Task: estimate the PBEsol result for Mg2C(111) (Fm-3m) (15.7 Å thin film).
Answer: calculated band gap 0.82 eV

Q: What does HSE06 give for Bi2Pd (Fm-3m)?
A: The calculated band gap is 0.00 eV.
Experiment gives Bi2Pd (phase not stated) a band gap of 0 eV (a metal, no gap).

Q: What does HSE06 give for the (001) surface of AgBS2 (C2/c) (6.9 Å film)?
A: The calculated band gap is 3.67 eV.

Task: estimate the HSE06 result for Y3Ca3As2PS3 (Cm).
Answer: calculated band gap 1.07 eV

Task: estimate the HSE06+D3 result for a two-dimensional structure of MgTe (R-3m) (layer count 4).
Answer: calculated band gap 3.04 eV
In experiments on bulk MgTe (phase not stated), the band gap is 3.49 eV.

Task: estimate the HSE12 result for the (100) surface of Ruddlesden-Popper Ba2SnO4 (I4/mmm) (10.4 Å film).
Answer: calculated band gap 3.78 eV

Q: What does HSE06 give for the (110) surface of Y2SiS (I41/amd) (9.9 Å film)?
A: The calculated band gap is 0.00 eV.

Q: What does HSEsol give for PrTeCl (P4/nmm)?
A: The calculated band gap is 0.87 eV.